First-principles data

1. monoclinic ZrO2(-111) hydroxylated to 4.5 bridged OH groups/nm², surface Zr atom (bonded to 6 O, and to O of the adsorbate; 1.6 Å below the adsorbate-free surface's top heavy atom; one of 2 alike) beside intact adsorbed Si(nPr)(OMe)3, surface coverage 0.75 nm⁻²: PBEsol ΔSCF on r2SCAN+rVV10 geometries (remark: its lab check passed, but had no case like this; a bond of the surface opens; less sure for a transition metal in a compound) core-level Zr 3d5/2 binding-energy shift (relative to the substrate's own line) 0.05 eV